[r2SCAN] Y4AsN3 [Pm-3m] (remark: doubtful: the cell and its end members may not have kept one structure): E_mix (ref. YN and YAs, both Fm-3m) = 421.9 meV atom⁻¹
[MACE-MPA-0 (machine-learned potential)] CuGaCl4 [I-4]: lowest zone-centre optic mode frequency (negative when imaginary) = 43.89 1/cm
[PBEsol] Hg3CdS2Se2 [Cmm2], cell parameters taken from Hg3ZnS2Se2 (remark: without LO-TO splitting): highest optical phonon frequency at Γ = 289 1/cm
[HSEsol] MnRh2Ga [Fm-3m], uniaxial [001] strain of +1.5%, laterally clamped: magnetization M = 1.18 μB/atom
[PBEsol] Al6AsSb5 [P3m1], cell parameters taken from Ga6AsSb5: mean nearest-neighbour distance = 2.595 Å, average distance from the Al site to its 4 nearest neighbors = 2.617 Å
[OFR2] BaCaNi2Si2 [P4mm]: near-Fermi-level density of states (DOS, window half-width ≈ 0.4 eV) = 0.704 states/eV per atom
[LDA] In3Ga2AlN6 [P3m1]: effective mass of electrons = 0.08 m_0
[HSE06] ScPt2Al3 [P6/mmm]: near-Fermi-level density of states (DOS, window half-width ≈ 0.2 eV) = 0.363 states/eV per atom
[r2SCAN] Ag6SbAsO8 [P23]: heat of formation = -0.69 eV atom⁻¹
[CHGNet 0.3.0 (machine-learned potential)] MoNbO4 [P-421m] (remark: doubtful: it relaxed to a cell whose proportions differ from the given one's by over 8%; without LO-TO splitting): highest optical phonon frequency at Γ = 687 1/cm
[PET-MAD-S 1.6 (machine-learned potential)] TiAl2Si [Cmcm]: heat of formation = -0.26 eV atom⁻¹
[PBEsol] ScSbS3 [R3c]: atomic volume = 22.9 A^3/atom
[HSE06] LiSrAs [P4/nmm]: lattice parameter a = 4.467 Å, lattice parameter c = 7.005 Å, crystal density = 4.027 g/cm³, mean nearest-neighbour distance = 2.862 Å, Li–neighbour distance averaged over the 4 closest atoms = 2.708 Å
[r2SCAN+D3(BJ)] W2SnS3Se3 [Cm]: heat of formation = -0.47 eV atom⁻¹
[WC] delafossite PdCoO2 [R-3m]: atomic volume = 10.2 A^3/atom
[BLYP] NbVFe [Imma], -1.2% biaxial strain in the (010) plane: near-Fermi-level density of states (DOS, window half-width ≈ 0.2 eV) = 1.264 states/eV per atom